First-principles data

With HSE06 hybrid DFT, we obtain for fluorine substituting for oxygen in amorphous InGaZnO4 generated with a cooling rate of 3 K/ps (O site with d(O–Ga) = 1.82 Å, d(O–Zn) = 1.91 Å, d(O–In) = 2.07 Å in the defect-free cell) (remark: a learned potential made the glass; not checked against measurements; one site in one model) a Fermi level, counted upwards from the conduction band minimum, at which the ion takes two electrons and parts into a neutral O vacancy and a distant ion (charge +1) of 0.56 eV.
With r2SCAN on HSE06 geometries, we obtain for Be on Ga's site next to a vacancy of Ga in wurtzite GaN (P63mc) (charge -1, spin 3/2, about C1 symmetry, nucleus: N with 3 Ga at 1.92 to 1.93 Å, 3.62 Å from the atom with the most spin, mean of 2 alike) a ¹⁴N nuclear quadrupole coupling constant of 3.49 MHz and a spin density integrated over the atom's Voronoi cell of 0.763 electrons.
Calculations on the dissociation of adsorbed CH3CH(CH3)OH into adsorbed CH3C(CH3)OH and H on PF3-precovered Rh(111) (3.0 PF3 per nm²) (surface cell area 1.01 nm²) with r2SCAN+rVV10//rev-vdW-DF2 (remark: the same calculation in rev-vdW-DF2 missed its lab check on clean surfaces' barriers; the slab's lower magnetic state isn't used) yield a forward activation barrier from the adsorbed reactant of 0.76 eV and an ETS(covered) − ETS(clean), both relative to the gas phase of -0.16 eV.
Calculations on an In atom (bonded to 5 O; 2.48 Å from the defect) at interstitial H (charge -1; as a hydroxyl; nearest metals In at 2.4 Å, In at 2.5 Å, Zn at 2.6 Å, Zn at 2.8 Å and In at 3.0 Å) in amorphous In-Zn mixed oxide with a molar In-to-Zn ratio of 1:3 with LAK on r2SCAN geometries (remark: such values missed their lab check, which had only other elements; a learned potential made the glass; it may ionize in a larger cell; metals trap two of the electrons, and in HSE06 such forms are almost never as stable as charge +1) yield an indium-115 quadrupolar coupling C_Q of 147 MHz.
Calculations on a Ga dangling bond (backed by three N) after Cl addition, near the interface of SiO2 on the polar faces of GaN (at a depth of 0.6 Å in GaN, measured from interface 1 between its Ga face (0001) and SiO2) with r2SCAN meta-GGA (remark: one site in one model; shallow levels aren't counted; a lower structure may be missing; the passivant doesn't stay bonded at the defect; the defect moves or rebonds away from this site) yield a sole stable charge state within the GaN band gap of 0.00 e.
Calculations on an S atom (bonded to C and S; one of 2 alike) of gaseous dimethyl disulfide (Me2S2) (isolated molecular species) with CCSD(T) with a fixed core hole on r2SCAN+rVV10 geometries yield a S 2p3/2 core-level shift with respect to S bound to 2 H atoms in gaseous H2S of -0.90 eV.
Calculations on P63mc 4H-SiC with 2.78% Zn occupancy of the Si sublattice (1.3×10²¹ cm⁻³) (periodic neutral impurity centers of 3m symmetry, hexagonal site with a first shell of 4 C, pristine r2SCAN lattice vectors, non-SOC calculation) with r2SCAN meta-GGA (remark: not checked against measurements; another form is close in energy, and other methods may prefer it) yield a dopant-induced shift of the lowest split conduction-band-edge level in the minority spin channel of 0.085 eV, a spectral wt. (lowest CB-edge sublevel, minority spin) of 74 %, a doping-induced energy shift of the second-lowest CBM sublevel, minority spin of 0.335 eV and a share of the conduction-band-edge spectral weight in its second-lowest split component (minority spin) of 23 %.
Calculations on Mg on Si's site next to P on Si's site in β-Si3N4 (P63/m) (charge 0, spin 1/2, about C1 symmetry) with DD-PBE0 on HSE06 geometries yield a net unpaired spin on all magnesium atoms combined of 0.00 electrons, a net unpaired spin on all nitrogen atoms combined of 0.99 electrons, a net unpaired spin on all phosphorus atoms combined of 0.00 electrons and a net unpaired spin on all silicon atoms combined of 0.01 electrons.